We ran DD-RSH-CAM on a substitutional Ni impurity at the Si site in 3C-silicon carbide [F-43m] and found that its d_min(Ni–C), q = -2 is 2.03 angstrom and its Δr(Ni) from the lattice site, q = -2 is 0.04 angstrom.